First-principles data

DFT (PBEsol) gives a (100)-oriented surface of Mg5HfAu6 (C2/m) (20.9 Å film) a WF of 4.15 eV.
r2SCAN+D3(BJ) predicts that a freestanding sheet of In3GaSe4 (Pm) (1 layer) has a computed energy gap of 1.98 eV.